Calculated properties

Crystal  Symmetry  Method  Result
CaN3Ti2  P-3m1, No. 164  PBEsol  crystal density 4.67 g/cm3; decomposition energy ΔEd (compound minus competing phases) -8 meV atom⁻¹; Fermi-level density of states 0.28 per eV per atom
Zr2PdSb3  P-4m2  r2SCAN+rVV10  crystal density 8.13 g/cm3; decomposition energy ΔEd (compound minus competing phases) 77 meV atom⁻¹; cohesive energy 4.82 eV/atom; Fermi-level density of states 0.45 per eV per atom
ZnGe(SO4)3  R3c  r2SCAN  crystal density 3.33 g/cm3; decomposition energy ΔEd (compound minus competing phases) 3 meV atom⁻¹; cohesive energy 4.29 eV/atom
H2Na2Pd  I4/mmm, No. 139  r2SCAN+rVV10  crystal density 3.71 g/cm3; decomposition energy ΔEd (compound minus competing phases) -36 meV atom⁻¹; cohesive energy 2.58 eV/atom; Fermi-level density of states 0.07 per eV per atom